[r²SCAN] zirconium(IV) nitride (Zr3N4) (Cmcm): incompressibility = 234 GPa [observed: Zr3N4 (cubic (c-Zr3N4), I-43d): bulk modulus 219 GPa]
[r²SCAN] Mo15As11 (Cm): mass per unit volume = 8.35 g/cm3, E_hull (compound itself excluded from the hull) = 86 meV/atom, cohesive energy = 4.67 eV atom⁻¹, N(EF) = 0.51 per eV per atom
[r²SCAN] HfZrMnFeSi2 (Pmc21) (remark: the magnetic order is undecided): largest atomic magnetic moment = 2.91 μB, magnetization = 0.59 T, magnitude of the spin polarisation P at the Fermi energy = 25 %, ferromagnetic stabilization energy relative to the lowest competing magnetic order = 1 meV per magnetic atom
[r²SCAN] yttrium hafnate pyrochlore: stabilisation energy of the self-trapped hole relative to the delocalised hole = 0.60 eV, STH level depth = 1.90 eV
[r²SCAN] W2Cr3Ga (P-3m1), (20-21)-oriented surface: surface formation energy = 3.04 J/m²
[r2SCAN+rVV10] tin diselenide (SnSe2) (Pca21): net magnetic moment μ = 0.00 μB per atom
[r²SCAN] Cu2CdGe3S8 (P-4): net magnetic moment μ = 0.00 μB per atom
[r²SCAN] Ni3Nb7O20 (P-1): atomic volume = 11.2 Å^3/atom